First-principles data

Calculations on monoclinic Sr2ScRuO6 (C2/m, No. 12) with r2SCAN and HSE06 yield a highest polar longitudinal optical phonon frequency of 782 1/cm.
Calculations on CoP2O6 (C2/c) with r2SCAN+U and HSE06 yield a highest polar longitudinal optical phonon frequency of 1369 1/cm.
Calculations on α-quartz-type GaAsO4 (P3_121, No. 152) with r2SCAN yield a highest polar longitudinal optical phonon frequency of 963 1/cm.
Calculations on tetragonal ordered Ga0.75Al0.25P (I-42m, No. 121) with r2SCAN yield a highest polar longitudinal optical phonon frequency of 463 1/cm.